DFT results

Calculations on the F–vacancy complex (F_{O}–V_{O}) in m-HfO2 (charge -2, spin 1/2, on the O site with 4 Hf at a mean 2.20 Å and the O site with 3 Hf at a mean 2.08 Å, about C1 symmetry, nucleus: Hf with 6 O at 2.06 to 2.32 Å, with the most spin) with r²SCAN on HSE06 geometries (remark: hardly checked against measurements for such a metal; the orbital term is left out, and may be large; the isotropic part lacks core polarization) yield an isotropic component of the ¹⁷⁷Hf hyperfine tensor of -1.88 MHz and a ¹⁷⁷Hf anisotropic hyperfine parameter b (A∥ = a + 2b) of 6.01 MHz.